First-principles data

[DFT-LDA] polar Pca2₁ phase of ZrO2 with 3.12 cat.% Ba and compensating vacancies on 1.56% of O sites, (001) layer biaxially strained by +2%, one Zr31BaO63 quasirandom cell, no configurational averaging (remark: not checked against measurements): computed band gap (counting any defect levels) = 3.54 eV
[optB88-vdW//rev-vdW-DF2] the reaction Ru(cymene)(tmm)(g) + 14 O2(g) → Ru(s) + 14 CO2(g) + 10 H2(g), cymene: p-cymene, tmm: trimethylenemethane (remark: this method missed its lab check, putting depositions too far uphill): electronic energy change of the reaction, ΔE = -54.89 eV, Gibbs free energy of reaction at 200 °C and 1 bar partial pressure of each gas = -61.19 eV, Gibbs free energy of reaction at 300 °C and 1 bar partial pressure of each gas = -62.20 eV, Gibbs free energy of reaction at 400 °C and 1 bar partial pressure of each gas = -63.25 eV
[r2SCAN ΔSCF] low-density amorphous InGaZnO4 (5.53 g/cm³), Ga atom (neighbours O at 1.76, 1.77 and 1.80 Å; nearest metal Ga at 2.94 Å; 2.39 Å from the defect) at an O vacancy (charge +2; the missing O was bonded to 1 In, 1 Ga and 2 Zn; nearest metals Ga at 2.4 Å, In at 2.5 Å, Zn at 2.5 Å, Zn at 2.8 Å and Ga at 3.2 Å) (remark: not checked against measurements; a learned potential made the glass; without the cell's charged background, about 0.2 eV higher per unit of positive charge): Ga 2p BE shift vs. mean Ga BE of the defect-free film = 0.99 eV
[a mean-field microkinetic model on RPBE//rev-vdW-DF2 (worse than guessing on published processes)] Rh(CH2CHCH2)(CO)2/O2 thermal ALD process for Rh on Rh(211), doses: 10 Pa for 2 s then 100 Pa for 10 s, with 5 s purges (remark: this model missed its lab check; every site acts as a step edge in the model; the precursor already loosens a ligand as it lands; the model has no sink for the precursor's carbon, so any that stays limits growth; saturation is unsure, as dense layers rebuild the surface; the window has gaps): lower limit of the ALD temperature window (scanned from 50 to 400 °C) = 200 °C
[r2SCAN-D4//ωB97X-D3(BJ)] gas-phase AlCl3 + Al(CH3)3 ligand-exchange product complex before dissociation into Al(CH3)Cl2 and Al(CH3)2Cl, total electron spin 0 (remark: not checked against measurements): H(298 K) − ΣH(free reactants, 298 K) = -166.5 kJ mol⁻¹
[ωB97M-V//ωB97X-D3(BJ)] gas-phase dissociation GaMe⁺ → Ga + CH3⁺ (remark: not checked against measurements): reaction energy for dissociation at 0 K = 4.59 eV
[ωB97M-V/SMD//B3LYP-D4 with no outer waters] the aqueous equilibrium [Co(H2O)6]²⁺ + C2O4²⁻ ⇌ [Co(C2O4)(H2O)4] + 2 H2O, ligand, in any protonation state: oxalate (remark: this method missed its lab check; the method's mean absolute error on like measurements is 8.1 log units): log10 of the association constant at 25 °C = 14.5, standard Gibbs free energy of reaction at 25 °C = -82.6 kJ mol⁻¹
[B2GP-PLYP-D3(BJ)//ωB97X-D3(BJ)] gas-phase dissociative electron attachment e⁻ + In(OiPr)2 → In(OiPr) + OiPr⁻ (remark: not checked against measurements): 0 K thermochemical threshold energy = -0.53 eV
[RPBE-D3//r2SCAN+rVV10] NH2/InP(110), clean surface, coverage 0.68 × 10¹⁴ cm⁻², molecular state (remark: the same calculation in r2SCAN+rVV10 missed its lab check): adsorbate binding energy Eb (more negative = stronger binding) = -1.66 eV
[DFT-LDA] wurtzite AlN with Mg on 12.5% of the cation sites and Mo on 4.17% of the cation sites, stress-free, one quasi-random Al40Mg6Mo2N48 cell: ε11^S (static, ⊥ c) = 9.24, κ33 (static, fixed strain) = 12.02
[PBEsol ΔSCF on r2SCAN+rVV10 geometries] bare m-ZrO2(-111) surface, surface Zr atom (bonded to 6 O, and to Cl of the adsorbate; 1.4 Å below the adsorbate-free surface's top heavy atom; one of 4 alike) beside intact adsorbed HfCl4, adsorbed at a surface density of 0.75 × 10¹⁴ per cm² (remark: its lab check passed, but had no case like this; partly dissociated, with a bond stretched by over 18%; its calibration, in a metal, may not carry over; less sure for a transition metal in a compound): Zr 3d5/2 core-electron binding energy (CEBE) from the adsorbate-free substrate's vacuum level on a scale anchored to one measured line = 186.41 eV
[optB88-vdW//rev-vdW-DF2] the reaction AlHCl* → AlH* + Cl* on Al-terminated Al3Ta(110) (remark: this method puts whole depositions too far uphill): ΔE of reaction with adsorbates at infinite separation = 0.46 eV
[PBEsol ΔSCF on r2SCAN geometries] o-phase Hf0.5Zr0.5O2 MIM stack (TiN(111) electrodes, O excess of 5.6 atoms nm⁻²), O atom (bonded to 3 Ti at 2.09 to 2.40 Å and 2 Zr at 2.21 to 2.28 Å; 1.4 Å outside the electrode's outer plane that the polarization points away from) in a stack (remark: atoms' shifts narrowly missed their lab check; one small model of the interface; the oxide has a head-to-head domain wall; the oxide's binding energies are probably too high): EB(O 1s) relative to EF, calibrated to one measured peak = 531.35 eV
[r²SCAN] a-In-Zn-O (cation ratio In:Zn = 5:1), O atom (bonded to 3 In and 1 Zn; 2.65 Å from the defect) at an O vacancy holding one H (charge +1; as H on metal; the missing O was bonded to 4 In; nearest metals In at 2.2 Å, In at 2.3 Å, In at 2.5 Å, In at 2.7 Å and Zn at 2.9 Å) (remark: such values missed their lab check; a learned potential made the glass): C_Q (e²qQ/h) of ¹⁷O = -1.89 MHz, asymmetry parameter of the nuclear quadrupole interaction = 0.85
[B2GP-PLYP-D3(BJ)//ωB97X-D3(BJ)] gas-phase EI fragmentation pathway W(CO)4(N2) + e⁻ → [W(CO)4]⁺ + N2 + 2e⁻ (remark: not checked against measurements): 0 K thermochemical threshold energy = 9.41 eV
[r2SCAN+rVV10] freestanding (100)-oriented brookite (Pbca) TiO2 film 6 cation layers thick, hkl in the 9.2 × 5.4 × 5.1 Å cell setting, 4 H2O/28 Å² adsorbed on each face (remark: not checked against measurements): interlayer spacing between cation layers 1 and 2 (numbered from the surface, averaged over both faces) = 2.326 Å, interlayer spacing between cation layers 2 and 3 (numbered from the surface, averaged over both faces) = 2.216 Å, interlayer spacing between cation layers 3 and 4 (numbered from the surface, averaged over both faces) = 2.353 Å
[HSE] substitutional nitrogen (N_O) near the interface in an amorphous Al2O3-on-InGaZnO4 stack, both layers amorphous, 6.5 Å from interface 1 on the amorphous InGaZnO4 side (remark: one site in one model; the glass itself may hold the carrier; includes a wider rearrangement of the stack; this method missed its lab check): Fermi level above the amorphous InGaZnO4 VBM at which charge states +4 and +3 have equal formation energy = 0.82 eV, Fermi level above the amorphous InGaZnO4 VBM at which charge states +3 and +2 have equal formation energy = 2.06 eV, Fermi level above the amorphous InGaZnO4 VBM at which charge states +2 and -1 have equal formation energy = 2.35 eV
[r2SCAN-D4/SMD//B3LYP-D4 with 12 explicit outer waters] aqueous-phase ligand substitution step [Cu(C3H4N2)(H2O)5]²⁺ + C3H4N2 ⇄ [Cu(C3H4N2)2(H2O)4]²⁺ + H2O, ligand, in any protonation state: pyrazole (remark: the same calculation in ωB97M-V/SMD missed its lab check; the method's mean absolute error on like measurements is 1.9 log units): log10 of the association constant at 25 °C = 4.0
[PBE0-D3(BJ)//ωB97X-D3(BJ)] formation of Ti(SiF2I)I3 from TiI4 and SiF2 via gas-phase insertion (remark: the same calculation in ωB97M-V missed its lab check on transition metals' reaction enthalpies; the bond is only partly broken in the product): 298 K reaction enthalpy = -67.4 kJ mol⁻¹
[r2SCAN on HSE06 geometries] wurtzite AlN in P63mc, Al on N's site, charge +3, spin 1/2, about C1 symmetry, nucleus: Al with 4 N at 1.87 to 1.91 Å, 4.68 Å from the atom with the most spin (remark: this charge is never the stable one): e²qQ/h of ²⁷Al = -3.64 MHz, site spin magnetisation (Voronoi-cell integration) = 0.010 electrons
[LAK on r2SCAN geometries] Ga2O3 with an amorphous structure, Ga atom (bonded to 4 O; to 5 O without the defect; 2.28 Å from the defect) at an O vacancy holding one H (charge +1; as H on metal; the missing O was bonded to 3 Ga; nearest metals Ga at 1.8 Å, Ga at 2.0 Å, Ga at 2.3 Å, Ga at 3.1 Å and Ga at 3.2 Å) (remark: such values missed their lab check; a learned potential made the glass): ⁷¹Ga QCC (C_Q) = 28.5 MHz
[transition-state theory on r2SCAN+rVV10] amorphous SiO2 surface bearing 4.1 OH groups per nm², reaction O-[C6H15Si]* + MoCl5 → O-MoCl4* + [C6H15Si]Cl at a full inhibitor layer of butyl(dimethylamino)dimethylsilane (bound by SiMe2(nBu)(NMe2) + H* → SiC6H15* + C2H7N; 2.1 per nm²), less one molecule per cell,, surface cell area 1.45 nm², p = 10 Pa (remark: not checked against measurements; one patch of a glass that a learned potential made; the slab has a lower form; with estimated vibrations): log10 of net reaction events per site per second at 250 °C, disregarding competing reactions = -14.7, log10 of net reaction events per site per second at 400 °C, disregarding competing reactions = -11.7, log10 of net reaction events per site per second at 550 °C, disregarding competing reactions = -9.8
[HISS] V_O in a-In-Ga-O (In:Ga = 3:1), Fermi energy at EC, chemical potential set by ½O2 (remark: a learned potential made the glass; not checked against measurements): sample-to-sample standard deviation of the sum of the lowest formation energy and the long-range migration barrier, charge state +2 = 0.32 eV
[HSE] corundum (aluminum oxide), La on the Al site (La_Al), charge +1, spin 1/2, about C1 symmetry, nucleus: O with 4 Al at 1.84 to 1.99 Å, 2.75 Å from the atom with the most spin: ¹⁷O principal hyperfine coupling constant (smallest in magnitude) = 0.57 MHz, ¹⁷O principal hyperfine coupling constant (middle by magnitude) = 0.61 MHz, ¹⁷O principal hyperfine coupling constant (largest in magnitude) = -13.0 MHz, core-polarization contribution to the ¹⁷O isotropic hyperfine coupling constant = 3.56 MHz